1. In2Ga2B4AsP7 [P1, no. 1], P1 ordering, 25% unlike pairs: PET-OMat-S (machine-learned potential) average volume per atom 17.1 Å3/atom
2. PbRhO3 [P63/mmc], on the lattice of BaRhO3: TPSS R(589 nm) 23.26 %, real part of the complex refractive index at 589 nm 2.619, extinction coefficient k at 589 nm 0.745, real part of the complex refractive index at 193 nm 1.330
3. tin niobium nitride Sn3NbN [Pm-3m, no. 221]: WC bulk modulus K 107 GPa
4. YTi2BiO6 [I4mm]: PET-OMat-S (machine-learned potential) lowest ω_opt(Γ) (< 0 if imaginary) 19.97 cm⁻¹
5. MgSc2Rh [P4/mmm]: HSEsol calculated electronic band gap 0.00 eV
6. intermetallic YAg5Al2 [I4/mmm, no. 139]: r2SCAN ρ_calc 7.794 g/cm^3, ⟨d_NN⟩ 2.772 Å, length of lattice vector a 4.702 Å, c lattice constant 13.15 Å, d_avg (Ag site to first-shell neighbours) 3.025 Å
7. potassium thorium sulfide K4ThS4 [C2/m, no. 12]: PBEsol (remark: without LO-TO splitting) highest phonon wavenumber at q = 0 (without LO–TO splitting) 280 cm⁻¹
8. SbPbF7 [P-1], at 4 GPa: HSE06 calculated lowest direct bandgap 5.367 eV, m_h* (harmonic average over directions) 2.642 m_e
9. intermetallic BaYPt4 [F-43m, no. 216]: LDA (remark: doubtful: it includes the strain energy of another functional's geometry) formation enthalpy -0.84 eV per atom
10. Ta5C3Sb2 [R-3m, no. 166]: r²SCAN+SOC near-Fermi-level density of states (DOS, window half-width ≈ 0.2 eV) 0.497 states/eV per atom
11. indium gold aluminum antimonide In3AuAl2Sb6 [Pmm2, no. 25], constrained to the In3GaAl2Sb6 lattice: TASK near-Fermi-level density of states (DOS, window half-width ≈ 0.4 eV) 0.329 states/eV per atom
12. Zn2SiO4 [I-42d, no. 122]: HSE06+BSE n at 589 nm including e–h interaction 1.859 [observed: Zn2SiO4 (willemite, R-3): refractive index = 1.69 (at 589 nm)]